First-principles data

trigonal Rb2KAt3 (P-3m1) was studied in r2SCAN+rVV10, where its nearest neighbours (K–At) equals 3.61 Å and its nearest neighbours (Rb–At) equals 3.72 Å. orthorhombic BaSrMnS3 (Pnma) was studied in r2SCAN+rVV10, where its nearest neighbours (Mn–S) equals 2.37 Å, its nearest neighbours (Sr–S) equals 3.06 Å and its nearest neighbours (Ba–S) equals 3.10 Å. tetragonal Ti5Ge4 (P41212) was studied in r²SCAN, where its nearest neighbours (Ti–Ge) equals 2.50 Å. tetragonal Pt5AgAs (P4/mmm) was studied in r²SCAN, where its nearest neighbours (Pt–As) equals 2.52 Å and its nearest neighbours (Pt–Ag) equals 2.79 Å.